First-principles data

According to r2SCAN meta-GGA, O4Pb3Pd [I4/mmm] has a reflectance at 589 nm of 40.70 %, a RI at 589 nm of 3.939, a k (589 nm) of 1.476, a RI at 193 nm of 1.630 and a k (193 nm) of 1.805. According to r2SCAN meta-GGA, substitutional aluminum on the magnesium site in BeMgO4Zn2 [I-42m] (1 in every 4 substituted) has a reflectance at 589 nm of 1.111 %, a RI at 589 nm of 1.231, a k (589 nm) of 0.045, a RI at 193 nm of 1.944 and a k (193 nm) of 0.397. At the SOGGA level, Ag5Rh4 [I4/mmm] shows a reflectance at 589 nm of 68.64 %, a RI at 589 nm of 2.525, a k (589 nm) of 4.447, a RI at 193 nm of 0.931 and a k (193 nm) of 1.452. At the DFT (PBEsol) level, CoMoO6Sr2 [I4/m] shows a reflectance at 589 nm of 13.68 %, a RI at 589 nm of 2.109, a k (589 nm) of 0.326, a RI at 193 nm of 1.543 and a k (193 nm) of 0.971. Experiment gives CdO (Fm-3m) a refractive index of 2.49 (NaCl type, average over various wavelengths). At the DFT (PBEsol) level, CdO [Fm-3m] shows a reflectance at 589 nm of 22.91 %, a RI at 589 nm of 2.702, a k (589 nm) of 0.561 and a k (193 nm) of 1.566.